## monoclinic SnWO5 (Pm), under biaxial strain of -0.8% in the (001) plane
DFT (r2SCAN) results
cell volume per atom: 13.3 Å3/atom

## rhombohedral Sc5Ga2N7 (R-3m)
WC results
cell volume per atom: 10.8 Å3/atom

## rhombohedral CuZn2GaSe4 (R3m), under biaxial strain of +2% in the (0001) plane, other dimensions fixed
DFT (LDA) results
electronic density of states near the Fermi level (within about 0.2 eV): 0.216 states/eV per atom
ΔE vs. the undeformed cell: 8.729 meV atom⁻¹
average in-plane stress (tensile positive): 3.011 GPa

## Ti4GaAl3 (Pmmm)
DFT (PBE) results
E_form: -0.43 eV per atom

## hexagonal LiAg3 (P63/mmc), under biaxial strain of +3% in the (0001) plane, other dimensions fixed
LDA (VWN) results
remark: doubtful: it includes the strain energy of another functional's geometry
ΔE vs. the undeformed cell: 39.02 meV atom⁻¹

## orthorhombic AgBF4 (silver fluoborate) (Cmcm)
DFT (r2SCAN) results
calculated lowest direct band-gap energy E_dir: 3.787 eV

## rhombohedral Ga2Al2PSb3 (R3m)
DFT (PBE) results
remark: doubtful: it includes the strain energy of another functional's geometry
E_form: -0.18 eV per atom

## ScGeSbTe4 (R3m)
rVV10 results
cell volume per atom: 31.4 Å3/atom

## YLuAl2O6 (I-42m), at 5 GPa
PBE0@PBE results
calculated E_g: 6.38 eV

## tetragonal ordered InP0.5As0.5 (P-4m2), under +1.2% shear between [110] and [001]
RPBE results
wavenumber of the lowest-lying optical phonon at the Brillouin zone centre (negative if imaginary): 59.06 cm^-1

## rock-salt magnesium monosulfide
DFT (r2SCAN) results
ρ: 2.673 g/cm3
mean nearest-neighbor separation: 2.597 Å
cell parameter a: 5.193 Å
avg. NN distance at the S site (6 neighbors): 2.597 Å
lab value: density = 2.7 g/cm³, a = 5.2 Å (cubic, 298 K)

## tetragonal NbP (niobium monophosphide) (I41md)
DFT (LDA) results
cell volume per atom: 15.5 Å3/atom

## orthorhombic SnMo3Se2Te6 (Imm2)
DFT (LDA) results
electronic density of states near the Fermi level (within about 0.4 eV): 0.339 states/eV per atom

## hexagonal manganese monotelluride, ε_[0001] = -1.5%, uniaxial
PET-OMat-S (machine-learned potential) results
remark: doubtful: it relaxed to a cell whose proportions differ from the given one's by over 8%
ΔE vs. the undeformed cell: 0.782 meV atom⁻¹
σ (uniaxial, tension positive): -0.803 GPa

## monoclinic TaTi2SnSe8 (P2/m), under +2.25% shear between [100] and [010]
PBE+D3(BJ) results
electronic density of states near the Fermi level (within about 0.4 eV): 0.368 states/eV per atom
ΔE vs. the undeformed cell: 1.378 meV atom⁻¹
shear stress component: 0.878 GPa

## orthorhombic CoNiCu2 (Imm2), ε = +3% along [001], all other strain components zero
DFT (PBEsol) results
remark: doubtful
ΔE vs. the undeformed cell: 8.525 meV atom⁻¹